First-principles data

crystal  symmetry  functional  result
Ca4Mg6ZnIn3  P1  r²SCAN  average distance from In to its 10 nearest neighbors 3.177 angstrom
Eu2ZnIn3  Cm, #8  PBEsol  average distance from In to its 10 nearest neighbors 3.195 angstrom; average distance from Zn to its 10 nearest neighbors 3.153 angstrom
Ni2Cu3In5  Cm, #8  r²SCAN  average distance from In to its 10 nearest neighbors 2.845 angstrom